We ran GW (G0W0@r2SCAN) on AgBC4N4 [P-43m] and found that its onset of strong absorption (10 per μm) is 7.559 eV, its reflectance at 589 nm is 4.308 %, its refractive index at 589 nm is 1.524, its extinction coefficient at 589 nm is 0.000, its refractive index at 193 nm is 1.736 and its extinction coefficient at 193 nm is 0.000.
When a (100) film of MgCdZn4O6 (about 13 Å thick ({001} on the underlying tetragonal axes)) is calculated with HSE, the computed smallest direct gap is 2.315 eV.
When Bi substituting for Te (site 1 of 2) in NbW3Se6Te2 [P3m1] (1 in 6) is calculated with rVV10 (remark: doubtful: the average over energy may be far from the value at the Fermi level itself, and can even change the other way), the density of states within about 0.4 eV of the Fermi level is 0.439 states/eV per atom.
When an As atom occupying a S lattice site (As_S) (next to 4 Bi) in Bi2SrS4 [Cmcm] (1 in 16) is calculated with r2SCAN+D3(BJ)-ATM, the net spin moment of the cell is 1 μB.
We ran r2SCAN+rVV10 on Zn4KP3 [R-3m] and found that its computed smallest direct gap is 0.947 eV.
When Pb2HgBr4(110) surface [C2/m] (12.7 Å film) is calculated with r²SCAN, the electron affinity is 3.80 eV.
We ran MS1 on the (11-20) surface of MnFe [R-3m] (6.1 Å film) (remark: doubtful: the cells may be in different spin or electronic states, so their differences needn't come from the stated change) and found that its density of states within about 0.2 eV of the Fermi level is 0.693 states/eV per atom, its spin polarisation near the Fermi level is 41.99 % and its largest spin moment on one atom is 3.578 μB.
We ran optB88-vdW on a sheet of Ag2CrBr6 [R-3] (1 layer) (remark: doubtful) and found that its work function is 6.34 eV.
We ran HSE12 on HfBaP2 [R-3m] and found that its computed band gap is 0.00 eV.
We ran MACE-MPA-0 (machine-learned potential) on IrSc2O6(001) surface [P4_2/mnm] (18.7 Å film) and found that its surface energy is 1.36 J/m2.
We ran LDA on SnGeSb4Te8 [C2/m] (remark: doubtful: the gap is so narrow that the bands may be inverted) and found that its mean electron mass is 0.11 m_e.
When hafnium titanate [I4_1md] is calculated with r²SCAN, the elastic Debye temperature is 580.8 K.
We ran PET-OMAD-S (machine-learned potential) on GaAl3As2PBi [Cm] and found that its transverse speed of sound in a polycrystal is 2.554 km/s and its elastic Debye temperature is 293.2 K.
We ran PET-MAD-S 1.6 (machine-learned potential) on PdSrBa2(010) surface [Immm] (9.1 Å film) and found that its surface energy is 0.39 J/m2.
We ran vdW-DF-C09 on TiSn2S4TeSe [Cm] and found that its volume is 24.2 Å³/atom.
When Zn4Cu5Ag [P4/mmm] is calculated with HSE (remark: doubtful: it includes the strain energy of another functional's geometry), the energy of formation is -0.07 eV/atom.